Simulation summary

amorphous InGaZnO4 (cooled at 3 K/ps), Zn atom (with a share of the trapped electrons; neighbours O at 1.97, 2.04 and 2.12 Å; nearest metal Ga at 2.55 Å; 1.8 Å from the defect) at an O vacancy (charge 0; the missing O was bonded to 2 Ga and 2 Zn; nearest metals Ga at 1.5 Å, Zn at 1.8 Å, Zn at 1.9 Å, Ga at 2.4 Å and Zn at 3.5 Å); r2SCAN (remark: a learned potential made the glass); increase in s-electron count within the atomic sphere relative to the same atom without the defect 0.05